DFT results

When SbNb2AsO10 [No. 6] (biaxial ε∥ = +3.6%, (001) plane) is calculated with r2SCAN meta-GGA, the longest As–X distance (X = first-shell neighbor) is 2.246 angstrom and the out-of-plane strain ε⊥ for the (001) orientation is -1.524 %. When GeSiAs2O [Cc] (-2.4% biaxial strain in the (100) plane) is calculated with DFT (PBEsol), the longest As–X distance (X = first-shell neighbor) is 2.462 angstrom and the out-of-plane strain ε⊥ for the (100) orientation is 0.577 %. When LaFe2AsN [No. 63] (biaxial ε∥ = -1%, (100) plane) is calculated with DFT (PBEsol), the longest As–X distance (X = first-shell neighbor) is 2.435 angstrom and the out-of-plane strain ε⊥ for the (100) orientation is 0.869 %. When ThCr2Si2-type BaPd2As2 (biaxial ε∥ = +1.2%, (001) plane) is calculated with DFT (PBEsol) (remark: doubtful), the longest As–X distance (X = first-shell neighbor) is 2.704 angstrom. When CuMnAs [Pmm2] (+0.5% biaxial strain in the (001) plane) is calculated with DFT (PBEsol), the longest As–X distance (X = first-shell neighbor) is 2.633 angstrom and the out-of-plane strain ε⊥ for the (001) orientation is -0.288 %. When chromium arsenide [No. 62] (biaxial ε∥ = -0.8%, (100) plane) is calculated with DFT (PBE), the longest As–X distance (X = first-shell neighbor) is 2.570 angstrom. We ran DFT-LDA on In3Ga2P3As2 [No. 44] and found that its longest As–X distance (X = first-shell neighbor) is 2.578 angstrom. When In2Ga3N2As3 [No. 44] (uniaxial strain ε = +0.5% along [100]) is calculated with DFT (PBE), the longest As–X distance (X = first-shell neighbor) is 2.606 angstrom and the ⟨ε⊥⟩ is -0.142 %. When In2Ga2AlAs5 [No. 44] (biaxial ε∥ = +1.2%, (001) plane) is calculated with DFT (PBEsol), the longest As–X distance (X = first-shell neighbor) is 2.620 angstrom and the out-of-plane strain ε⊥ for the (001) orientation is -1.232 %. When InTaAs2Cl2 [No. 6] (biaxial ε∥ = +0.8%, (001) plane) is calculated with PBE+D3(BJ), the longest As–X distance (X = first-shell neighbor) is 2.667 angstrom and the out-of-plane strain ε⊥ for the (001) orientation is -0.266 %. When Al4PAs3 [No. 8] (biaxial ε∥ = -0.75%, (001) plane) is calculated with DFT (PBEsol), the longest As–X distance (X = first-shell neighbor) is 2.458 angstrom and the out-of-plane strain ε⊥ for the (001) orientation is 0.626 %. When AlGaAsP [Pmm2] (-2.4% biaxial strain in the (010) plane) is calculated with r2SCAN meta-GGA, the longest As–X distance (X = first-shell neighbor) is 2.425 angstrom and the out-of-plane strain ε⊥ for the (010) orientation is 1.462 %. When InGaAsBi [No. 25] (biaxial ε∥ = -2.4%, (100) plane) is calculated with DFT (PBE), the longest As–X distance (X = first-shell neighbor) is 2.671 angstrom and the out-of-plane strain ε⊥ for the (100) orientation is 1.996 %. We ran DFT (PBE) on Ga3Al4PAs6 [Cm] (+1% biaxial strain in the (100) plane) and found that its longest As–X distance (X = first-shell neighbor) is 2.509 angstrom and its out-of-plane strain ε⊥ for the (100) orientation is -0.489 %. When Nb2AsP [No. 44] (biaxial ε∥ = -1%, (100) plane) is calculated with DFT (PBEsol), the longest As–X distance (X = first-shell neighbor) is 2.587 angstrom and the out-of-plane strain ε⊥ for the (100) orientation is 0.865 %. We ran DFT (PBE) on Ga7AlP3As5 [No. 8] (uniaxial strain ε = +3% along [001]) and found that its longest As–X distance (X = first-shell neighbor) is 2.528 angstrom and its ⟨ε⊥⟩ is -0.615 %.